Calculated properties

| Crystal | Space group | Case | Functional | Result |
|---|---|---|---|---|
| InGaO3 II | - | +0.8% biaxial strain parallel to (11-20) | DFT (PBEsol) | energy relative to the unstrained cell 1.096 meV/atom; mean in-plane stress, positive in tension 2.130 GPa |
| L12 ZrRh3 | - | biaxially strained by +3.6% in the (111) plane, cell otherwise fixed | PET-MAD-S 1.6 (machine-learned potential) | energy relative to the unstrained cell 56.31 meV/atom; mean in-plane stress, positive in tension 15.02 GPa |
| wurtzite ZnTe | P63mc | +2.4% biaxial strain in the (10-10) plane, other dimensions held | PET-MAD-S 1.6 (machine-learned potential) | energy relative to the unstrained cell 11.05 meV/atom; mean in-plane stress, positive in tension 2.444 GPa |
| Ge3N4 | P31c | +3.6% biaxial strain in the (11-20) plane | DFT (PBEsol) | energy relative to the unstrained cell 32.22 meV/atom; mean in-plane stress, positive in tension 11.19 GPa |
| monoclinic La3Y3InGa2Ge3 | C2 | -1.5% biaxial strain parallel to (001) | PET-OMat-S (machine-learned potential) | energy relative to the unstrained cell 4.830 meV/atom; mean in-plane stress, positive in tension -2.028 GPa |
| 33R-SiC | R3m | +0.5% biaxial strain parallel to (11-20) | PET-OMat-S (machine-learned potential) | energy relative to the unstrained cell 0.826 meV/atom; mean in-plane stress, positive in tension 2.565 GPa |
| hexagonal CaTe | P6_3/mmc | +0.5% uniaxial strain parallel to [1-100] | DFT (PBEsol) | energy relative to the unstrained cell 0.113 meV/atom; uniaxial stress, positive in tension 0.257 GPa |
| palmierite-type Ba3V2O8 | - | -0.75% uniaxial strain parallel to [1-100] | DFT (r2SCAN) | energy relative to the unstrained cell 0.231 meV/atom; uniaxial stress, positive in tension -0.619 GPa |
| Ruddlesden-Popper Ba2SnO4 | - | -0.8% biaxial strain parallel to (001) | DFT (r2SCAN) | energy relative to the unstrained cell 1.368 meV/atom; mean in-plane stress, positive in tension -1.696 GPa |
| triclinic SnHfSiGeO7 | P1 | -2.4% uniaxial strain parallel to [001] | DFT (r2SCAN) | energy relative to the unstrained cell 2.397 meV/atom; uniaxial stress, positive in tension -2.404 GPa |
| rhombohedral Al4C3 | - | uniaxial [11-20] strain of +3%, laterally clamped | DFT (r2SCAN) | energy relative to the unstrained cell 10.47 meV/atom; uniaxial stress, positive in tension 9.566 GPa |
| 4H-ZnS | - | +0.8% uniaxial strain parallel to [0001] | Stillinger-Weber (force field) | energy relative to the unstrained cell 0.254 meV/atom; uniaxial stress, positive in tension 0.507 GPa |
| tetragonal Sn2GeSi | P-4m2 | biaxially strained by -1.5% in the (001) plane, cell otherwise fixed | DFT (PBEsol) | energy relative to the unstrained cell 5.585 meV/atom; mean in-plane stress, positive in tension -2.044 GPa |
| hexagonal diamond Si | P63/mmc | +1% uniaxial strain along [0001] | modified Tersoff (force field) | energy relative to the unstrained cell 1.138 meV/atom; uniaxial stress, positive in tension 1.821 GPa |
| MoSi2-type Au2Al | I4/mmm | +2% biaxial strain parallel to (110) | PET-OMAD-S (machine-learned potential) | energy relative to the unstrained cell 4.966 meV/atom; mean in-plane stress, positive in tension 2.373 GPa |
| CaWO4 | P2/c | -1.6% biaxial strain in the (100) plane | vdW-DF-cx | energy relative to the unstrained cell 3.822 meV/atom; mean in-plane stress, positive in tension -3.100 GPa |
| ScIn2AlN4 | Cmmm | -3% uniaxial strain along [001], other dimensions held | DFT (r2SCAN) | energy relative to the unstrained cell 13.97 meV/atom; uniaxial stress, positive in tension -13.16 GPa |
| rhombohedral V4Cr | R-3m | under +1.5% shear between [11-20] and [0001] | MACE-MPA-0 (machine-learned potential) | energy relative to the unstrained cell 0.727 meV/atom; shear stress 1.199 GPa |
| GaAl2P2Sb | I-4m2 | -2.4% uniaxial strain along [001] | PET-MAD-S 1.6+D3(BJ) (machine-learned potential) | energy relative to the unstrained cell 3.016 meV/atom; uniaxial stress, positive in tension -1.681 GPa |
| rhombohedral In2Ga3As2Sb3 | R3m | biaxially strained by +1% in the (10-10) plane, cell otherwise fixed | r2SCAN0 | energy relative to the unstrained cell 2.822 meV/atom; mean in-plane stress, positive in tension 1.513 GPa |
| tetragonal Cs2MoOF5 | I4mm | biaxially strained by -3.6% in the (001) plane, cell otherwise fixed | PET-OMat-S+D3(BJ) (machine-learned potential) | energy relative to the unstrained cell 6.453 meV/atom; mean in-plane stress, positive in tension -1.451 GPa |
| cubic Sr2AlNbO6 | Fm-3m | -0.8% uniaxial strain parallel to [110] | r2SCAN+D3(BJ)-ATM | energy relative to the unstrained cell 0.718 meV/atom; uniaxial stress, positive in tension -2.460 GPa |
| Ga5AlP4As2 | P3m1 | -1% uniaxial strain along [11-20] | PET-OMat-S (machine-learned potential) | energy relative to the unstrained cell 0.733 meV/atom; uniaxial stress, positive in tension -1.059 GPa |
| delafossite AgInO2 | R-3m | -1% uniaxial strain along [11-20] | PET-OMat-S+D3(BJ) (machine-learned potential) | energy relative to the unstrained cell 0.591 meV/atom; uniaxial stress, positive in tension -1.280 GPa |